Computed values

Q: What does r2SCAN meta-GGA give for the La-Pd-In compound La2Pd3In5 (space group Cmc21, #36)?
A: The ρλ figure of merit along the worst transport axis is 44.4 ×10⁻¹⁶ Ω m².

Q: What does r2SCAN meta-GGA give for the Sr-Ag-Al compound SrAg5Al2 (space group Immm, #71)?
A: The ρλ figure of merit along the worst transport axis is 19.3 ×10⁻¹⁶ Ω m².

Task: estimate the r2SCAN meta-GGA result for Ag6Al (space group I4/mmm).
Answer: ρλ figure of merit along the worst transport axis 12.5 ×10⁻¹⁶ Ω m²

Q: What does r2SCAN meta-GGA give for the La-Pd-Al compound La2Pd3Al (space group P63/mmc, #194)?
A: The ρλ figure of merit along the worst transport axis is 23.6 ×10⁻¹⁶ Ω m².